Simulation summary

compound	space group	theory	bulk-to-shear modulus ratio	longitudinal acoustic velocity [km/s]	transverse elastic wave velocity vt [km/s]	mean sound velocity vm [km/s]	Debye temperature [K]	κL,min [W m-1 K-1]
RbTaSiS5	P-1	r2SCAN+rVV10	1.59	3.48	2.03	2.26	232	0.50